Calculated properties

With DFT (PBEsol), we obtain for tetragonal TaNbPt (P4/nmm, no. 129) a density of states within about 0.2 eV of the Fermi level of 0.768 states/eV per atom, a shear modulus (Hill average) of 75.25 GPa, a Young's modulus (Hill average) of 203.3 GPa, an elastic constant C11 of 302.7 GPa, an elastic constant C12 of 197.1 GPa and an elastic constant C13 of 174.1 GPa. Calculations on triclinic C4H5PO4S (P-1, no. 2) with GW (G0W0 from r2SCAN) yield a calculated smallest direct gap of 5.157 eV. Calculations on monoclinic CsVCl6 (C2/m, no. 12) with LDA+SOC (remark: doubtful: it relaxed to a cell whose proportions differ from the given one's by over 8%) yield an electron effective mass of 1.49 m_e. Calculations on monoclinic Fe2Pd5 (C2/c, no. 15) (-2.4% uniaxial deformation along [010]) with PBEsol+DMFT yield a calculated band gap of 0.00 eV. With PET-OMat-S (machine-learned potential), we obtain for rhombohedral RuCo4NiTi2 (R-3m, no. 166) an elastic constant C44 of 38.08 GPa, a Poisson's ratio (Hill average) of 0.390, a longitudinal speed of sound in a polycrystal of 5.323 km/s, a transverse speed of sound in a polycrystal of 2.259 km/s and an elastic Debye temperature of 327.9 K. Calculations on orthorhombic Pb5Sn2Se7 (Immm, no. 71) (Immm site ordering, fraction of unlike pairs = 29%) with GFN1-xTB (tight binding) yield an energy relative to the Immm order with 43% unlike pairs of 6.093 meV/atom. With AM05, we obtain for orthorhombic Nb3GaN (Cmcm, no. 63) a calculated band gap of 0.00 eV. With r2SCAN+D3(BJ), we obtain for monoclinic C14H18Au2Cl4N2 (C2/m, no. 12) a calculated smallest direct gap of 1.565 eV. With PET-OMAD-S (machine-learned potential), we obtain for orthorhombic Ta2W3Sn (Cmmm, no. 65) a formation energy of 0.17 eV/atom. With DFT-LDA, we obtain for tetragonal PbGe4SiN8 (I-4, no. 82) (remark: doubtful: it includes the strain energy of another functional's geometry) a formation energy of -0.22 eV/atom. Calculations on rhombohedral Ta2Fe3Co (R-3m, no. 166) (moments aligned ↑↑↓) with DFT (PBEsol) (remark: doubtful) yield a spin polarisation near the Fermi level of 4.96 %. With DFT (PBEsol), we obtain for SrNiCoSn2 (P4/nmm) (-1% biaxial strain in the (001) plane) a density of states within about 0.2 eV of the Fermi level of 0.876 states/eV per atom, an energy relative to the unstrained cell of 1.172 meV/atom and a mean in-plane stress, positive in tension of -0.858 GPa.